Simulation summary

formula, case, functional, remark, PE vs. resting slab + distant projectile [eV]
β-Si3N4(0001) carrying 6.0 NH2 and 6.0 NH per nm² and 2.7 nm⁻² of added HCl, "one impact of a neutral 50 eV Ar atom, incident along the normal, on a line that passes 1.67 Å from Cl 1.9 Å above the top and 1.51 Å from H 0.5 Å above the top, slab at 0 K, at the moment of the greatest force on the projectile", PBEsol on r2SCAN geometries, "not checked against measurements; one trajectory, not a mean", 11.60